Calculated properties

According to r2SCAN+rVV10, orthorhombic RuOCl₂ (No. 71) has a nearest-neighbour bond length d(Ru–O) of 1.83 Å and a nearest-neighbour bond length d(Ru–Cl) of 2.39 Å.

According to r2SCAN, monoclinic KInP₂S₇ (No. 5) has a nearest-neighbour bond length d(P–S) of 2.01 Å, a nearest-neighbour bond length d(In–S) of 2.61 Å and a nearest-neighbour bond length d(K–S) of 3.40 Å.

According to r2SCAN, orthorhombic lithium zinc bromide (Li₂ZnBr₄) (No. 62) has a nearest-neighbour bond length d(Zn–Br) of 2.38 Å and a nearest-neighbour bond length d(Li–Br) of 2.70 Å.

According to r2SCAN, columbite titania has a nearest-neighbour bond length d(Ti–O) of 1.87 Å.

According to r2SCAN+U, monoclinic Rb₂LiVCl₆ (No. 12) has a nearest-neighbour bond length d(V–Cl) of 2.39 Å, a nearest-neighbour bond length d(Li–Cl) of 2.53 Å and a nearest-neighbour bond length d(Rb–Cl) of 3.52 Å.

According to r2SCAN, orthorhombic Sr₃ZnO₄ (No. 65) has a nearest-neighbour bond length d(Zn–O) of 2.24 Å and a nearest-neighbour bond length d(Sr–O) of 2.43 Å.

At the r2SCAN+rVV10 level, Ba2Ca2SbAsO (I4mm) shows a nearest-neighbour bond length d(Ca–O) of 2.39 Å, a nearest-neighbour bond length d(Ba–O) of 2.74 Å, a nearest-neighbour bond length d(Ca–As) of 3.17 Å and a nearest-neighbour bond length d(Ca–Sb) of 3.29 Å.

At the r2SCAN level, orthorhombic LiSr₂NH₂ (No. 62) shows a nearest-neighbour bond length d(Li–N) of 1.92 Å, a nearest-neighbour bond length d(Li–H) of 2.02 Å, a nearest-neighbour bond length d(Sr–N) of 2.54 Å and a nearest-neighbour bond length d(Sr–H) of 2.55 Å.

At the r2SCAN level, Sr2PO3N (Pnma) shows a nearest-neighbour bond length d(P–O) of 1.57 Å, a nearest-neighbour bond length d(P–N) of 1.58 Å and a nearest-neighbour bond length d(Sr–O) of 2.45 Å.

According to r2SCAN, trigonal BaCa₂O₃ (No. 164) has a nearest-neighbour bond length d(Ca–O) of 2.45 Å and a nearest-neighbour bond length d(Ba–O) of 2.68 Å.

According to r2SCAN, tetragonal sodium hexafluorostannate (Na₂SnF₆) (No. 136) has a nearest-neighbour bond length d(Sn–F) of 1.98 Å and a nearest-neighbour bond length d(Na–F) of 2.24 Å.

According to r2SCAN+rVV10, tetragonal Ag₃PSe₄ (No. 121) has a nearest-neighbour bond length d(P–Se) of 2.23 Å and a nearest-neighbour bond length d(Ag–Se) of 2.61 Å.

According to r2SCAN, tetragonal ScCoAl₅ (No. 123) has a nearest-neighbour bond length d(Co–Al) of 2.42 Å, a first-neighbor distance r(Al–Al) of 2.58 Å and a nearest-neighbour bond length d(Sc–Al) of 2.88 Å.

At the r2SCAN level, tetragonal SrLa₂PtO₅ (No. 127) shows a nearest-neighbour bond length d(Pt–O) of 2.00 Å, a nearest-neighbour bond length d(La–O) of 2.32 Å and a nearest-neighbour bond length d(Sr–O) of 2.94 Å.

At the r2SCAN+rVV10 level, hexagonal RbNbTe₂ (No. 187) shows a nearest-neighbour bond length d(Nb–Te) of 2.83 Å and a nearest-neighbour bond length d(Rb–Te) of 3.55 Å.

At the r2SCAN+rVV10 level, orthorhombic C₃H₈ON₂ (No. 43) shows a nearest-neighbour bond length d(H–N) of 1.02 Å, a nearest-neighbour bond length d(C–H) of 1.09 Å and a nearest-neighbour bond length d(C–O) of 1.25 Å.

According to r2SCAN, safflorite (cobalt diarsenide) (No. 58) has a nearest-neighbour bond length d(Co–As) of 2.34 Å.

According to r2SCAN+U, ZnNiGaO4 (C2/c) has a nearest-neighbour bond length d(Ni–O) of 1.90 Å, a nearest-neighbour bond length d(Ga–O) of 1.95 Å and a nearest-neighbour bond length d(Zn–O) of 1.96 Å.

According to r2SCAN+rVV10, orthorhombic CdC₂H₃PO₃·H₂O (No. 31) has a nearest-neighbour bond length d(H–O) of 0.98 Å, a nearest-neighbour bond length d(H–C) of 1.08 Å, a nearest-neighbour bond length d(P–O) of 1.51 Å and a nearest-neighbour bond length d(Cd–O) of 2.20 Å.

At the r2SCAN+rVV10 level, RbYbS2 (R-3m) shows a nearest-neighbour bond length d(Yb–S) of 2.72 Å and a nearest-neighbour bond length d(Rb–S) of 3.29 Å.

According to r2SCAN, cubic Mg₆ZrO₈ (No. 225) has a nearest-neighbour bond length d(Zr–O) of 2.06 Å and a nearest-neighbour bond length d(Mg–O) of 2.14 Å.

According to r2SCAN, cubic Ba₆HfO₈ (No. 225) has a nearest-neighbour bond length d(Hf–O) of 2.14 Å and a nearest-neighbour bond length d(Ba–O) of 2.69 Å.

According to r2SCAN, ilmenite sodium bismuthate(V) has a nearest-neighbour bond length d(Bi–O) of 2.09 Å and a nearest-neighbour bond length d(Na–O) of 2.35 Å.

According to r2SCAN, hexagonal La₃BeCrS₇ (No. 173) has a nearest-neighbour bond length d(Be–S) of 2.10 Å, a nearest-neighbour bond length d(Cr–S) of 2.42 Å and a nearest-neighbour bond length d(La–S) of 2.80 Å.